First-principles data

Crystal & System & Method & Remark & Initial-state oxygen 1s core-electron binding energy minus its mean value in the film without defects [eV] & O 1s binding energy shift in the initial-state approximation, relative to the same atom without the defect [eV] \\
\hline
InGaZnO$_4$ (amorphous, low density, 4.75 g/cm³) & O atom (bonded to 2 In and 1 Ga; 3.90 Å from the defect) (the higher in shift of 2 such) at interstitial H (charge -1; as H on metal; nearest metals Ga at 1.5 Å, In at 3.0 Å, Ga at 3.2 Å, Ga at 3.4 Å and Ga at 3.5 Å) & r2SCAN & not checked against measurements; a learned potential made the glass; usually not the lowest form at this charge; without the cell's charged background, about 0.2 eV higher per unit of positive charge; with the core hole its sign may differ & -0.48 & -0.04 \\